First-principles data

W_Si near the Si₄O₅N₂/Si(001) interface, site in the amorphous Si₄O₅N₂ film, 1.4 Å off interface 2, bonds to 1 nitrogen and 3 oxygen
functional: DFT-HSE06
remark: one site in one model; this method missed its lab check
ε_vert(+1→0) − EV(Si): 1.23 eV
reorganisation energy released in charge state 0 after vertical charge transition from +1: 0.58 eV
ε_vert(0→+1) − EV(Si): -0.11 eV
reorganisation energy released in charge state +1 after vertical charge transition from 0: 0.76 eV
mass-weighted displacement ΔQ between charge states +1 and 0: 3.7 amu^½ Å